ordered ScGa0.5Al0.5S3 (space group No. 8) by DFT-PBEsol → average nearest-neighbor distance around Sc (CN = 5) 2.542 Å